Computed values

With MACE-MPA-0 (machine-learned potential), we obtain for Y₃MnAl₃Ge₂ [#189] a shear modulus (Hill average) of 51.01 GPa, a Young's modulus (Hill average) of 124.2 GPa, an elastic constant C11 of 116.6 GPa, an elastic constant C12 of 35.25 GPa, an elastic constant C13 of 52.29 GPa and an elastic constant C33 of 161.0 GPa. Calculations on Gd₂GeO₅ [#14] with GGA-PBEsol yield a largest spin moment on one atom of 6.866 μB. With vdW-DF2, we obtain for In_Sn in Ba₃HfSn₂O₉ [#164] (site fraction 1/6) a largest spin moment on one atom of 0.050 μB. With revM06, we obtain for S_Sn× (next to 2 S and 4 Se) in ZrSn₂SSe₅ [#8] (supercell of 27 atoms) a calculated widest gap near the Fermi level of 2.700 eV and a calculated gap between filled and empty levels of 2.700 eV. Calculations on YCuOSe [P4/nmm] with DFT-LDA yield a hole mass (harmonic mean over directions) of 0.511 m_e. With HSE06 hybrid DFT, we obtain for Pd4Sn [Fdd2] a density of states within about 0.2 eV of the Fermi level of 0.354 states/eV per atom. With PBEsol+SOC, we obtain for FeIrPt₆ [#139] a net moment of 0.54 μB/atom. With r²SCAN+rVV10, we obtain for PbZnSe₂ [#186] a volume of 26.9 Å³/atom. With HSE06 hybrid DFT, we obtain for the (010) surface plane of KAuCdS₂ [#13] (thickness t = 21.4 Å) a calculated band gap of 2.98 eV. With GGA-PBEsol, we obtain for the (11-20) surface of HfTi3C2N2 [R3m] (6.1 Å film) a density of states within about 0.2 eV of the Fermi level of 0.506 states/eV per atom. Calculations on Zn_Pt (next to 3 Ga, 4 Pt and 4 Y) in ordered YPt₂In₀.₅Ga₀.₅ [#164] (25% Zn substitution) with r2SCAN meta-GGA yield a density of states within about 0.4 eV of the Fermi level of 0.398 states/eV per atom. Calculations on the (110) surface plane of MgYSc₄ [#123] (thickness t = 9.4 Å) with HSE03 (remark: doubtful: it includes the strain energy of another functional's geometry) yield a surface energy of 1.05 J/m2. Calculations on the (001) surface plane of ScHfAg [#62] (thickness t = 6.0 Å) with r2SCAN meta-GGA yield a mean distance to the nearest neighbour of 2.939 Å, a distance between the film's outermost nuclei of 3.811 Å and a shortest distance between two atoms of 2.931 Å. With PBE0, we obtain for Mg₃In₂SnO₈ [#8] a calculated widest gap near the Fermi level of 3.802 eV and a calculated gap between filled and empty levels of 3.802 eV. Calculations on ordered Mg₀.₅Cd₀.₅S₀.₅Te₀.₅ [#123] with r2SCAN meta-GGA yield a volume of 23.6 Å³/atom. Calculations on Ta₄Nb₂C₃ [#156] with r²SCAN+SOC yield a density of states within about 0.4 eV of the Fermi level of 0.263 states/eV per atom. Calculations on Pᵢ× in Zr₄GaPN₂ [#187] (supercell of 32 atoms) with r²SCAN-L yield a density of states within about 0.4 eV of the Fermi level of 0.328 states/eV per atom. With r²SCAN+D3(BJ), we obtain for MgCd2ZnSe4 [P3m1] a hole mass (harmonic mean over directions) of 0.380 m_e. Calculations on the (010) surface plane of AgCdInS₃ [#8] (thickness t = 6.1 Å) with HSE06 hybrid DFT yield a calculated band gap of 2.24 eV. Calculations on In_Ca in Ca₂SnO₄ [#55] (site fraction 1/8) with r²SCAN+D3(BJ) yield a substitution energy of 5.05 eV. Calculations on Sc_Y in Y₃Ni₂AuIn₃ [#157] (site fraction 1/9) with GGA-PBEsol yield a substitution energy of 0.31 eV. With HSE06 hybrid DFT, we obtain for Va_Al× (site 1 of 3) in Sr₂CaAg₂Al₇ [#12] (supercell of 36 atoms) a density of states within about 0.4 eV of the Fermi level of 0.367 states/eV per atom. Calculations on the (001) surface plane of EuNiSi₂ [#63] (thickness t = 8.0 Å) with GGA-PBEsol (remark: not the ground state) yield a density of states within about 0.2 eV of the Fermi level of 1.715 states/eV per atom, a spin polarisation near the Fermi level of 70.51 % and a largest spin moment on one atom of 6.728 μB. Calculations on NbWMn4 [P-3m1] with GGA-PBEsol yield a bulk modulus of 295 GPa. Calculations on a 2D form of Sn₂PtSe₆ [#12] (1 layer thick) with DFT-LDA yield an ionization energy of 5.77 eV. Calculations on Va_Sc× in ScNi₂Zn [#123] (supercell of 32 atoms) with OFR2 yield a density of states within about 0.4 eV of the Fermi level of 0.482 states/eV per atom. Calculations on the (100) surface plane of MoNi₂Si₂ [#127] (thickness t = 6.7 Å) with MACE-MPA-0 (machine-learned potential) yield a surface energy of 2.27 J/m2. With TASK, we obtain for cadmium-site vanadium in CdGeP₂ chalcopyrite (25% V substitution) a net spin moment of the cell of 3 μB and a largest spin moment on one atom of 2.549 μB. With HISS, we obtain for ScZr₂Au₆ [#12] a calculated band gap of 0.00 eV. Calculations on a (100) film of Ta4Rh5 (about 8 Å thick ({110} on the underlying cubic axes), with Ru for the outermost Rh) with DFT-LDA yield a density of states within about 0.2 eV of the Fermi level of 0.885 states/eV per atom. With BLYP, we obtain for Sn substituting for Pb (site 2 of 4) in Pb8STe7 [P-1] (1 in 16) (remark: doubtful: it includes the strain energy of another functional's geometry) a substitution energy of 0.30 eV. Calculations on ordered Zr₀.₅Ti₀.₅Ag₄ [#12] with r2SCAN meta-GGA yield a mean distance from Zr to its 12 nearest neighbours of 2.928 Å and a mean distance from Ti to its 12 nearest neighbours of 2.915 Å.